DFT results

When cubic Cu2MgGd (space group Fm-3m, #225) is calculated with DFT (PBE), the mean atomic volume is 18.8 Å³/atom. When monoclinic GaLiI3 (space group P2_1/m, #11) is calculated with DFT (r2SCAN), the theoretical density is 4.30 g/cm3, the E_hull (compound itself excluded from the hull) is -19 meV per atom and the cohesion energy is 2.54 eV atom⁻¹. When orthorhombic NaKS (space group Pnma, #62) is calculated with HSEsol, the total magnetic moment per atom is 0.00 Bohr magnetons per atom. As measured, PtK2I6 (Fm-3m) has a density of 4.963 g/cm³ (298 K). We ran DFT (r2SCAN) on tetragonal PtK2I6 (space group P4/mnc, #128) and found that its theoretical density is 4.90 g/cm3, its E_hull (compound itself excluded from the hull) is -28 meV per atom and its cohesion energy is 2.55 eV atom⁻¹. We ran DFT (r2SCAN) on ScMnGe (space group P4/nmm) and found that its maximum atomic magnetic moment μ_max is 3.49 μB, its saturation magnetisation μ_0M_s is 0.00 T, its abs((N_↑ − N_↓)/(N_↑ + N_↓)) at EF is 0.0 % and its lowest energy among non-FM spin configurations, referenced to FM is -23.5 meV per magnetic atom. We ran DFT (r2SCAN) on orthorhombic Ir3Ca2NaO9 (space group Cmcm, #63) and found that its theoretical density is 8.11 g/cm3, its E_hull (compound itself excluded from the hull) is 7 meV per atom, its cohesion energy is 5.16 eV atom⁻¹ and its electronic density of states at the Fermi level N(EF) is 0.22 per eV per atom. When monoclinic LiAsTeSe (space group Cm, #8) is calculated with DFT (r2SCAN), the total magnetic moment per atom is 0.00 Bohr magnetons per atom. We ran PBEsol+DMFT at 600 K with a fixed double counting, paramagnetic on orthorhombic Rh6CrV (space group Pmmn, #59) (double counting: fixed, kelvin: 600) and found that its DMFT gap in the paramagnetic phase is 0.0 eV, its DMFT mass enhancement is 1.5, its Sommerfeld coefficient γ per formula unit from DMFT is 23.6 mJ/(mol K²), its local magnetic moment at long times in dynamical mean-field theory is 1.2 μB and its instantaneous on-site magnetic moment m_inst (DMFT) is 2.50 μB. When orthorhombic SrRaI4 (space group Pmn2_1, #31) is calculated with HSEsol, the mean atomic volume is 41.3 Å³/atom. When Ba4MnO5 (space group Pmmn) is calculated with DFT (PBE), the theoretical density is 5.85 g/cm3, the E_hull (compound itself excluded from the hull) is 55 meV per atom, the cohesion energy is 5.00 eV atom⁻¹ and the electronic density of states at the Fermi level N(EF) is 0.05 per eV per atom. In the lab, PtO2 (phase not stated) shows a formation enthalpy of -133.3 kJ/mol. When monoclinic PtO2 (space group C2/m, #12) is calculated with DFT (r2SCAN), the enthalpy of formation is -0.60 eV atom⁻¹. We ran DFT (r2SCAN) on orthorhombic CuNiYb2 (space group Amm2, #38) and found that its enthalpy of formation is -0.24 eV atom⁻¹. When trigonal SnAl4Ni4Si (space group P3m1, #156) is calculated with DFT (PBE), the enthalpy of formation is -0.49 eV atom⁻¹. Measurements on CaCO3 (R-3c) find a shear modulus of 32 GPa (calcite, 298 K, polycrystalline average) and a Young's modulus of 88.3 GPa (polycrystal, 298 K, pressed powder compact, extrapolated to zero porosity, four-point beam flexure). We ran r2SCAN+rVV10 on calcite CaCO3 (space group R-3c) and found that its shear modulus μ is 34 GPa and its E-modulus is 89 GPa. We ran r2SCAN+rVV10 on LaTeI (space group P21/c) and found that its total magnetic moment per atom is 0.00 Bohr magnetons per atom. We ran r2SCAN+U on monoclinic Co3O5B (space group P2/m, #10) and found that its abs((N_↑ − N_↓)/(N_↑ + N_↓)) at EF is 68 %. When orthorhombic CrRbI3 (space group Pnma, #62) is calculated with r2SCAN+rVV10 (remark: the magnetic order is undecided), the total magnetic moment per atom is 0.80 Bohr magnetons per atom. When tetragonal ZnBiO2Cl (space group P4mm, #99) is calculated with PBEsol, harmonic, the lowest Γ-point optical phonon frequency (PBEsol, negative if imaginary) is 105 cm^-1, the ω_max(Γ) (PBEsol, no NAC) is 483 cm^-1, the PBEsol-calculated frequency of the lowest-lying cell-doubling phonon (negative for an unstable mode) is 27 cm^-1, the largest imaginary phonon frequency from PBEsol (shown as negative, 0 if none) is 0 cm^-1, the maximum phonon frequency (PBEsol) is 553 cm^-1 and the mean vibrational frequency calculated with the PBEsol functional is 242 cm^-1. We ran DFT (r2SCAN) on orthorhombic OsYbB2 (space group Pnma, #62) and found that its enthalpy of formation is -0.56 eV atom⁻¹. When Na6GeAs (space group P-6m2) is calculated with DFT (PBE), the mean atomic volume is 26.7 Å³/atom. In experiments on NbN (B1 (NaCl), Fm-3m), the density is 8.43 g/cm³. In experiments on NbN (phase not stated), the cohesive energy is 347 kcal/mol, or 7.52 eV per atom. We ran DFT (PBE) on epsilon-NbN (space group P63/mmc) and found that its theoretical density is 8.15 g/cm3, its E_hull (compound itself excluded from the hull) is 204 meV per atom, its cohesion energy is 7.08 eV atom⁻¹ and its electronic density of states at the Fermi level N(EF) is 0.62 per eV per atom. When orthorhombic Pd2CoMn3As3 (space group Amm2, #38) is calculated with DFT (r2SCAN), the bulk modulus K is 102 GPa. We ran DFT (r2SCAN) on cubic CoLuTe (space group F-43m, #216) and found that its mean atomic volume is 19.5 Å³/atom. When tetragonal CdNa2GeO4 (space group I-4, #82) is calculated with DFT (r2SCAN), the theoretical density is 4.22 g/cm3, the E_hull (compound itself excluded from the hull) is 17 meV per atom and the cohesion energy is 4.07 eV atom⁻¹.